When tetrakis(dimethylamido)molybdenum adsorbed on a-HfO2 with an OH site density of 6.7 sites/nm² (1.19 nm² cell) is calculated with transition-state theory on optB88-vdW//r2SCAN+rVV10 (remark: not checked against measurements; a structure isn't fully relaxed; one patch of a glass that a learned potential made), the activation energy for molecular desorption from the Arrhenius equation at 250 °C is 1.24 eV, the base-10 logarithm of the rate constant for desorption of the intact molecule in s⁻¹ at 150 °C is 8.5 and the base-10 logarithm of the rate constant for desorption of the intact molecule in s⁻¹ at 250 °C is 11.4. When Mo(CO)6 adsorbed on a full inhibitor layer of N,N-dimethylaniline (bound by PhNMe2 → C8H10N* + ½ H2; 2.0 per nm²) on pristine Mo(110) (1.54 nm² cell, gas at 10 Pa) is calculated with transition-state theory on rev-vdW-DF2//r2SCAN+rVV10 (remark: not checked against measurements; with estimated vibrations), the log₁₀ of the equilibrium fractional surface coverage of the undissociated molecule at 250 °C, reactions excluded is -8.6. When the reaction Mo(PhEt)2 → C16H19Mo* + H* (by C-H scission; Mo(PhEt)2 = bis(ethylbenzene)molybdenum) on bare Cu(111) (1.48 nm² cell) is calculated with RPBE//r2SCAN+rVV10 (remark: r2SCAN+rVV10 missed its lab check on barriers; crowded by its periodic images; the adsorbed molecule is an ion; the path was followed in a higher electronic state; the saddle may be that of another motion), the barrier height measured from the adsorbed state is 2.18 eV. We ran transition-state theory on optB88-vdW//r2SCAN+rVV10 on tricarbonyl(trimethylenemethane)ruthenium adsorbed on a full inhibitor layer of (3-aminopropyl)triethoxysilane (bound by APTES + H* → SiC7H18NO2* + C2H6O; 0.7 per nm²) on methylated a-SiO2 (SiOCH model) with 2.8 Si-CH3 and 1.4 OH per nm² (1.45 nm² cell, gas at 10 Pa) (remark: not checked against measurements; one patch of a glass that a learned potential made; the slab may have a lower form; with estimated vibrations) and found that its log₁₀ of the equilibrium fractional surface coverage of the undissociated molecule at 250 °C, reactions excluded is -6.0. We ran rev-vdW-DF2//r2SCAN+rVV10 on the reaction Ru(acac)3 → C15H20O6Ru* + H* (by C-H scission; Ru(acac)3 = tris(acetylacetonato)ruthenium) on pristine Pt(111) (1.67 nm² cell) (remark: r2SCAN+rVV10 missed its lab check on barriers; its electronic state is in doubt) and found that its energy of the transition state with respect to the separated reactants is -1.00 eV. When the reaction Ru(tmm)(CO)3 → Ru(tmm)(CO)2* + CO* (Ru(tmm)(CO)3 = tricarbonyl(trimethylenemethane)ruthenium) at a full inhibitor layer of benzenethiol (bound by PhSH → C6H5S* + ½ H2; 1.9 per nm²), less one molecule per cell, on pristine Ru(0001) (1.57 nm² cell, gas at 10 Pa) is calculated with transition-state theory on optB88-vdW//r2SCAN+rVV10 (remark: not checked against measurements; an unconfirmed saddle; the inhibitors move aside, over an unknown barrier; with estimated vibrations), the log10 k_r (reverse reaction, k_r in s⁻¹) at 250 °C is 10.2 and the log10(r_fwd / s⁻¹) per site at 250 °C, reverse reaction neglected is 4.2. We ran r2SCAN+rVV10 on MoO2Br2 adsorbed on a full inhibitor layer of (dimethylamino)trimethylsilane (bound by SiMe3(NMe2) → SiC5H14N* + ½ H2; 2.0 per nm²), less one molecule per cell, on pristine W(110) (1.48 nm² cell) (remark: not checked against measurements) and found that its non-dissociative adsorption energy (negative if bound) is -5.08 eV. When H2 adsorbed on a full inhibitor layer of 1-hexyne (bound by BuCCH → C6H9* + ½ H2; 5.6 per nm²) on bare TiN(100) (1.78 nm² cell) is calculated with transition-state theory on r2SCAN+rVV10 (remark: this method missed its lab check on layers' densities and losses; may be too slow, as its settled product isn't used), the activation energy for molecular desorption from the Arrhenius equation at 250 °C is 0.23 eV, the log10 of the pre-exponential factor for molecular desorption in s⁻¹ at 250 °C is 14.7, the base-10 logarithm of the rate constant for desorption of the intact molecule in s⁻¹ at 150 °C is 12.0, the base-10 logarithm of the rate constant for desorption of the intact molecule in s⁻¹ at 250 °C is 12.5, the base-10 logarithm of the rate constant for desorption of the intact molecule in s⁻¹ at 350 °C is 12.9 and the base-10 logarithm of the rate constant for desorption of the intact molecule in s⁻¹ at 450 °C is 13.1. We ran rev-vdW-DF2//r2SCAN+rVV10 on the reaction [C4H9S]* + HfCl4 → Cl* + [C4H9S]HfCl3 at a full inhibitor layer of butanethiol (bound by BuSH + NH2* → C4H9S* + NH3; 3.4 per nm²) on Si(100)-(2×1), with one NH2 and one H on each dimer, and every NH2 on the same side of the row (1.18 nm² cell) (remark: not checked against measurements) and found that its energy of the adsorbed products relative to the separated reactants is 0.00 eV. We ran optB88-vdW//r2SCAN+rVV10 on the reaction Ru(C6H6)(chd) → Ru(C6H6)* + chd (Ru(C6H6)(chd) = (benzene)(1,3-cyclohexadiene)ruthenium) on β-Si3N4(0001) with 6.0 OH/nm² and 6.0 NH/nm² (1.50 nm² cell) (remark: r2SCAN+rVV10 missed its lab check on barriers; a higher saddle may lie on the way; a lower path may exist; a structure isn't fully relaxed; the saddle covers only part of the step; the saddle may be that of another motion; the slab has a lower form) and found that its barrier height measured from the adsorbed state is 3.48 eV and its energy of the transition state with respect to the separated reactants is 2.62 eV. We ran HSE06-D3(BJ)//r2SCAN+rVV10 on the reaction Ru(tmm)(CO)3 → Ru(tmm)(CO)2* + CO (Ru(tmm)(CO)3 = tricarbonyl(trimethylenemethane)ruthenium) at a full inhibitor layer of butylphosphonic acid (bound by BuPO3H2 + OH* → PC4H10O3* + H2O; 3.4 per nm²), less one molecule per cell, on amorphous MoO3 with 4.1 OH per nm² (a model of molybdenum's native oxide) (1.46 nm² cell) (remark: not checked against measurements; a structure isn't fully relaxed; one patch of a glass that a learned potential made; the reference layer relaxed to a lower form) and found that its overall energy change of reaction from isolated reactants to isolated products is 1.81 eV. When H2 adsorbed on O-Mo(PhEt)(PhEt·H)*-modified a-Al2O3 (7.2 OH per square nanometre), the chemisorbed product of O-H* + Mo(PhEt)2 → O-Mo(PhEt)(PhEt·H)* (2.22 nm² cell, gas at 10 Pa) is calculated with transition-state theory on HSE06-D3(BJ)//r2SCAN+rVV10 (remark: not checked against measurements; one patch of a glass that a learned potential made; the slab has a lower form), the log₁₀ of the equilibrium fractional surface coverage of the undissociated molecule at 250 °C, reactions excluded is -7.3. When the reaction O-H* + Hf(NMe2)4 → O-Hf(NMe2)3* + HNMe2 (Hf(NMe2)4 = tetrakis(dimethylamido)hafnium) at a full inhibitor layer of 3-hexyne (bound by hexyne + H* → C6H11*; 2.7 per nm²), less one molecule per cell, on amorphous WO3 with 4.1 OH per nm² (a model of tungsten's native oxide) (1.46 nm² cell) is calculated with rev-vdW-DF2//r2SCAN+rVV10 (remark: not checked against measurements; one patch of a glass that a learned potential made; other bonds change too), the energy of the adsorbed products relative to the separated reactants is -1.04 eV and the overall energy change of reaction from isolated reactants to isolated products is -0.35 eV. When the reaction Mo(NtBu)2(NMe2)2 → C12H29MoN4* + H* (by C-H scission; Mo(NtBu)2(NMe2)2 = bis(tert-butylimido)bis(dimethylamido)molybdenum) on pristine Co(0001) (1.47 nm² cell) is calculated with optB88-vdW//r2SCAN+rVV10 (remark: not checked against measurements), the energy of the adsorbed products relative to the separated reactants is -2.30 eV. When the reaction Ru(cymene)(chd) → Ru(cymene)* + chd (Ru(cymene)(chd) = (1,3-cyclohexadiene)(p-cymene)ruthenium) on w-CoO(0001) with a bridging OH density of 5.7 × 10¹⁴ cm⁻² (Co native oxide model) (1.40 nm² cell) is calculated with optB88-vdW//r2SCAN+rVV10 (remark: r2SCAN+rVV10 missed its lab check on barriers; a higher saddle may lie on the way; a lower path may exist; the saddle covers only part of the step; this method nearly closes the oxide's gap), the barrier height measured from the adsorbed state is 1.69 eV and the energy of the transition state with respect to the separated reactants is 0.38 eV. We ran transition-state theory on rev-vdW-DF2//r2SCAN+rVV10 on the reaction O-H* + Ru(EtCp)2 → O-Ru(EtCp)* + EtCpH (Ru(EtCp)2 = bis(ethylcyclopentadienyl)ruthenium) at a full inhibitor layer of butanethiol (bound by BuSH + OH* → C4H9S* + H2O; 5.8 per nm²), less one molecule per cell, on (0001)-oriented hexagonal La2O3 with a hydroxyl-terminated surface carrying 10.0 OH sites per nm² (1.20 nm² cell, gas at 10 Pa) (remark: not checked against measurements; from a constrained structure, not a true saddle; the slab has a lower form; the surface has many forms, and lower ones may exist; with estimated vibrations) and found that its log10 of the surface reaction rate constant relative to the adsorbed state, k in s⁻¹, T = 250 °C is -55.3. When the reaction [C4H9S]* + MoO2Cl2 → Cl* + [C4H9S]MoO2Cl at a full inhibitor layer of butanethiol (bound by BuSH → C4H9S* + ½ H2; 5.7 per nm²) on pristine Ir(111) (1.59 nm² cell, gas at 10 Pa) is calculated with transition-state theory on rev-vdW-DF2//r2SCAN+rVV10 (remark: not checked against measurements; from a constrained structure, not a true saddle; the top may be a constrained point on the way into the layer; with estimated vibrations), the log₁₀ of the net reaction rate per surface site (s⁻¹) at 250 °C, side reactions ignored is -21.3, the log₁₀ of the net reaction rate per surface site (s⁻¹) at 400 °C, side reactions ignored is -16.6 and the log₁₀ of the net reaction rate per surface site (s⁻¹) at 550 °C, side reactions ignored is -13.6. We ran optB88-vdW//r2SCAN+rVV10 on tricarbonyl(trimethylenemethane)ruthenium adsorbed on a full inhibitor layer of pyridine (bound by pyridine → pyridine*; 1.9 per nm²) on model ruthenium native oxide, disordered RuO2 on Ru(0001), OH density 3.8 per nm² (1.57 nm² cell) (remark: not checked against measurements; its electronic state is in doubt; one patch of a glass that a learned potential made; the reference layer relaxed to a lower form) and found that its non-dissociative adsorption energy (negative if bound) is -1.20 eV. When the reaction HfCl4 → HfCl3* + Cl* at a full inhibitor layer of butanethiol (bound by BuSH + OH* → C4H9S* + H2O; 5.5 per nm²), less one molecule per cell, on hydroxylated wurtzite ZnO(0001) (5.6 bridging OH/nm²) (1.44 nm² cell) is calculated with HSE06-D3(BJ)//r2SCAN+rVV10 (remark: not checked against measurements; in the adsorbed product the ligand only bridges to the surface; other bonds change too; the polar slab has an unscreened field), the energy of the adsorbed products relative to the separated reactants is -1.62 eV.